crystal, case, method, remark, additional specific resistance due to the solute [fΩ m²], AR [fΩ m²], average probability of electron reflection [%], G/A (Landauer) [×10¹⁵ S/m²]
Cl in fcc Rh (at the Σ7 (321)[-111] STGB), "substitutional at Rh site, 1.23 solute atoms/nm²", PBEsol + Landauer transport, the same calculation in r2SCAN missed its lab check on pure metals' clean boundaries; may not be converged, 0.017, 0.524, 54.6, 1.043
O at the Σ11 (113)[1-10] STGB of Ir (fcc), "substitutional at Ir site, 1.17 solute atoms/nm²", LAK + Landauer transport, the same calculation in r2SCAN missed its lab check on pure metals' clean boundaries; may not be converged, 0.077, 0.377, 43.0, 1.141
tungsten on the Ni sublattice at the Σ3 (112)[1-10] symmetric tilt grain boundary in NiAl with the CsCl structure, areal solute density 2.49 atoms/nm², LAK + Landauer transport, the same calculation in r2SCAN missed its lab check on pure metals' clean boundaries; may not be converged, 0.455, 0.761, 44.3, 0.5823
W at the symmetric (10-11)[1-210] tilt GB in Ru (hcp), "substitutional at Ru site, 7.6 solute atoms/nm²", LAK + Landauer transport, the same calculation in r2SCAN missed its lab check on pure metals' clean boundaries; may not be converged, 0.226, 0.514, 45.6, 0.8867
O in fcc Cu (at the Σ3 (111)[1-10] coherent twin STGB), "interstitial, 6.02 solute atoms/nm²", PBEsol + Landauer transport, the same calculation in r2SCAN missed its lab check on pure metals' clean boundaries, 1.32, 1.35, 60.0, 0.4460
Cu-decorated Σ3 (111)[1-10] STGB of BCC Mo, "substitutional at Mo site, 2.91 solute atoms/nm²", PBEsol + Landauer transport, the same calculation in r2SCAN missed its lab check on pure metals' clean boundaries; may not be converged, 0.013, 0.786, 49.6, 0.6309
Σ5 (310)[001] symmetric tilt GB in CsCl-type RuAl with Sn on Ru sites, areal solute density 3.55 atoms/nm², PBEsol + Landauer transport, the same calculation in r2SCAN missed its lab check on pure metals' clean boundaries; may not be converged, 0.13, 2.37, 75.7, 0.3190
Mg on the Ni site at the (110) twin boundary in MnP-type NiSi, areal solute density 1.47 atoms/nm², LAK + Landauer transport, the same calculation in r2SCAN missed its lab check on pure metals' clean boundaries; may not be converged, 0.040, 1.23, 42.4, 0.3452